{"formula": "hydroxylated bixbyite In2O3(111) surface with a bridging OH density of 3.4 nm⁻²", "case": "reaction (O)2InMe* + H2O → (O)2In(OH)* + CH4 (co-reactant's ligand exchange; following O-H* + InMe3 → O-InMe2* + CH4 and then O-H* + O-InMe2* → (O)2InMe* + CH4; the grafted In is bonded to three O of the surface), 1.78 nm² supercell", "xc": "ωB97M-V//r2SCAN+rVV10", "remark": "not checked against measurements", "adsorption energy of the reactant before it reacts (negative values mean binding) [eV]": -0.90, "E_rxn (separated products vs. separated reactants) [eV]": -0.18, "pre-desorption reaction energy, from separated reactants to adsorbed products [eV]": -0.38, "E_des of the gaseous product [eV]": 0.19}
{"formula": "amorphous SiO2 with 1.4 free OH per nm²", "case": "etch step (*O)2SiF2 + HF(g) + H2O(g) → (*O)SiF3 + *OH + H2O(g) (HF breaking the Si-O back bond, with H2O as the proton's relay; once the site has reacted with 1 HF), at the Si that starts bonded to F at 1.58, F at 1.58, O at 1.59 and O at 1.60 Å, whose 1.60 Å bond breaks, 1.45 nm² cell", "xc": "HSE06-D3(BJ)//r2SCAN+rVV10 with a ωB97M-V cluster correction", "remark": "r2SCAN+rVV10 missed its lab check on barriers; a better way to the gas may need less; a higher saddle may lie on the way; one patch of a glass that a learned potential made; one site of one small amorphous model; the saddle covers only a later part of the step; the saddle may be that of another motion; the surface is metastable, as it has a lower form", "effective activation energy E_a,eff (largest rise from any state to any subsequent state, desorption included) [eV]": 1.16}
{"formula": "monoclinic HfO2", "sg": "No. 14", "case": "Os at the Hf position (OsHf), charge +1, spin 3/2, about C1 symmetry, nucleus: O with 1 Os at 1.94 Å and 2 Hf at 2.11 Å, 1.94 Å from the atom with the most spin", "xc": "HSE06", "spin-up minus spin-down p occupation in the atom's PAW sphere [electrons]": 0.067}
{"formula": "Zr-doped layered hexagonal Zn0.67Mg0.33O with charge-compensating cation vacancies (Zr on 2.08%, vacancies on 2.08% of cation sites), layers held flat", "case": "σ = 0, single SQS configuration, Zn30Mg16ZrO48", "xc": "r2SCAN+rVV10", "remark": "not checked against measurements", "energy relative to the wurtzite phase [meV per formula unit]": 18.3}
{"formula": "Ag", "sg": "No. 225", "case": "Hf diffusing by the vacancy mechanism, occupying the Ag lattice site, associated with a missing Ag atom", "xc": "PBEsol on r2SCAN geometries", "remark": "not checked against measurements", "3D migration barrier [eV]": 1.00, "maximum saddle-point energy of the dopant-moving jumps, with the lowest dopant–vacancy pair as zero [eV]": 1.00, "binding energy of the solute–vacancy pair (positive values mean binding) [eV]": -0.06}
{"formula": "Si(111) with an overlayer of SiO2 (model 2)", "case": "O atom (bonded to 2 Si at 1.60 to 1.62 Å with an angle of 159°; 3.9 Å from the defect's centre; 1.9 Å into the amorphous SiO2 from the interface) at a Si dangling bond (backed by three Si, a centre of the Pb family) (charge -1; 0.6 Å into the Si from the interface) in a stack", "xc": "HSE06", "remark": "one small model of the interface", "ground-state IAO charge of O [e]": -0.91}
{"formula": "β-Ga2O3", "sg": "C2/m", "case": "Rh on Ga's site, charge +2, spin 1, on the Ga site with 6 O at a mean 2.00 Å, about Cs symmetry, nucleus: Ga with 4 O at 1.81 to 1.91 Å, 3.38 Å from the atom with the most spin, mean of 2 alike", "xc": "DD-PBE0 on HSE06 geometries", "remark": "the isotropic part lacks core polarization", "isotropic hyperfine parameter a(⁶⁹Ga) [MHz]": -11.0, "⁶⁹Ga anisotropic hyperfine parameter b (A∥ = a + 2b) [MHz]": 1.19}
{"formula": "Si-site vacancy in the interface region of SiO2 on a 4H-SiC(1-100) substrate", "case": "in 4H-SiC, 3.7 Å from interface 1, site coordinated by 4 C", "xc": "HISS", "remark": "one site in one model; the defect moves or rebonds away from this site; the same calculation in HSE06 missed its lab check", "Fermi level above the 4H-SiC VBM at which charge states +2 and +1 have equal formation energy [eV]": 1.37, "Fermi level above the 4H-SiC VBM at which charge states +1 and 0 have equal formation energy [eV]": 2.28, "Fermi level above the 4H-SiC VBM at which charge states 0 and -1 have equal formation energy [eV]": 2.05}